First-principles data

EuB4O7 (space group C2) by r2SCAN -> energy of formation -2.8 eV per atom